Computed values

SrMgZnGa2 [I-4m2] / WC / volume 21.4 Å³ per atom
Ga4PAs3 [Amm2] / GFN1-xTB (tight binding) / volume 23.6 Å³ per atom
hexagonal HfTe [P$\bar{6}$m2, no. 187], at 2 GPa / DFT-r2SCAN / lattice constant a 3.721 Å / lattice constant c 3.839 Å / density 11.04 g/cm³ / mean distance to the nearest neighbour 2.881 Å / shortest distance from Hf to its first shell of neighbours 2.881 Å / longest distance from Hf to its first shell of neighbours 2.881 Å
hexagonal CaInAsO [P6$_3$mc, no. 186] / SevenNet-0 (machine-learned potential) / shear modulus (Hill average) 22.25 GPa / Young's modulus (Hill average) 56.91 GPa / elastic constant C11 76.57 GPa / elastic constant C12 32.83 GPa / elastic constant C13 24.29 GPa / elastic constant C33 70.91 GPa
hexagonal Ta$_2$GeB [P6$_3$/mmc, no. 194] / PET-OMat-S (machine-learned potential) / formation energy -0.52 eV per atom
CoIn2SnBi [P3m1] / PET-OMat-S (machine-learned potential) / elastic constant C44 17.84 GPa / Poisson's ratio (Hill average) 0.386 / longitudinal speed of sound in a polycrystal 2.690 km/s / transverse speed of sound in a polycrystal 1.157 km/s / elastic Debye temperature 132.3 K
monoclinic BiAsSeTe$_2$ [P2/m, no. 10] / r2SCAN+rVV10 / mean electron effective mass 0.10 electron masses
Na2ScBO4 [I-4] / RPA@r2SCAN / formation energy -2.63 eV per atom
rhombohedral NaHS [R3m, no. 160] / DFT-HSE06 / calculated band gap 4.38 eV
tetragonal KCuO [I4/mmm, no. 139], -1.5% biaxial strain in the (001) plane / DFT-HSE06 (remark: without LO-TO splitting) / highest zone-center phonon frequency 611 cm⁻¹
cubic IrRhCuSi [F$\bar{4}$3m, no. 216] / r2SCAN-L / formation energy -0.38 eV per atom
cubic Na$_2$LiGaF$_6$ [Fm$\bar{3}$m, no. 225] / SevenNet-0 (machine-learned potential) / formation energy -2.74 eV per atom